Computed values

When the band of the symmetric N-H stretch of NH2 bonded to Hf (one mode per cell) at the reacting site before the step N-HfCl2(NH2)* + NH3 → N-HfCl(NH2)2* + HCl (earlier: HfCl4 binds at N-H and loses Cl as HCl, then NH3 replaces the grafted group's Cl with NH2, releasing HCl) on (0001) face of beta-Si3N4 carrying 6.0 NH2 sites and 6.0 NH sites per nm² (slab model with a cell area of 1.5 nm²) is calculated with DFT-PBEsol (remark: not checked against measurements; rough, from few k-points), the in-plane IR intensity per cell (x + y) is 1.4 km/mol.